Within r²SCAN, Fe₆In₂SnSb (space group #187) ((11-20)-layered antiferromagnetic order) is found to have an electronic density of states near the Fermi level (within about 0.4 eV) of 0.767 states/eV per atom, a max. atomic spin moment ms of 2.936 μB and an energy relative to the ferromagnetically initialized state of 84.46 meV per Fe atom.